Formula & Space group & Method & Remark & Result \\
\hline
(111)-oriented double perovskite NbYSr₂O₆ surface & - & r²SCAN+rVV10 & - & γ_surf 1.36 J/m^2 \\
InO(OH) & Pmn21 & HSE06+D3 & - & formation energy per atom -1.50 eV atom⁻¹ \\
CdBiO₃ & R3, no. 146 & phonons at Γ and the response to a field (r²SCAN) & - & static dielectric constant εs (AMSET input) 22.6; effective polar optical phonon energy ħω_po 50 meV \\
(001)-oriented La₅AsS₄ surface & I4/mmm, no. 139 & r2SCAN & - & workfunction 2.08 eV \\
10H-SiC & P3m1 & r2SCAN & - & max. principal κL (300 K, BTE, r2SCAN) 386.00 W/mK \\
Al₂C & P6₃/mmc, no. 194 & Boltzmann equation in r²SCAN & without scattering by electrons & anisotropy factor κ_lat(max)/κ_lat(min) at T = 300 K from the BTE with the r2SCAN meta-GGA 1.20; smallest principal value of the lattice thermal conductivity tensor at 300 K from the Boltzmann transport equation with r²SCAN 37.02 W/mK; κl,avg (300 K, phonon BTE, r2SCAN) 39.45 W/mK \\
(130)-oriented Mn₂Sr₂O₅ surface & Pbam, no. 55 & r2SCAN & - & ionization potential (IP) 3.40 eV \\
GaZnON & Pmc2₁, no. 26 & Boltzmann equation in r²SCAN & - & fraction of the phonon thermal conductivity carried by interband tunneling at 300 K (r2SCAN BTE) 0.34 %; anisotropy factor κ_lat(max)/κ_lat(min) at T = 300 K from the BTE with the r2SCAN meta-GGA 1.34; smallest principal value of the lattice thermal conductivity tensor at 300 K from the Boltzmann transport equation with r²SCAN 32.28 W/mK; average relative linewidth ⟨Γ/ω⟩ at 300 K from the r2SCAN phonon Boltzmann equation 0.95 %; r²SCAN-calculated mean κph at 300 K 38.2 W/mK \\
Mg₄GeSi & R-3m, no. 166 & r²SCAN+rVV10 & - & max. principal κL (300 K, BTE, r2SCAN) 7.39 W/mK \\
ErFe2Al & P63/mmc & r2SCAN & - & principal plasma energy ratio ħω_p,mid/ħω_p,max 1; planar-surface αs 40 %; T_vis (daylight, 10 nm thick film) 27 %; plasmonic figure of merit −ε′/ε″ at 633 nm 0.27; reflectance at 633 nm 59 %; polarization-dependent reflectance difference (633 nm) 18 points \\
ZnLa₂O₄ & P4₂/ncm, no. 138 & HSE06 & - & computed bandgap 3.10 eV \\
Sc2Rh5ZnB2 & P4/mbm & r2SCAN & - & volumetric mass density 8.78 g/cm^3; energy above the lowest-energy combination of other phases -95 meV/atom; E_coh per atom 5.78 eV atom⁻¹; DOS(EF) 0.45 per eV per atom \\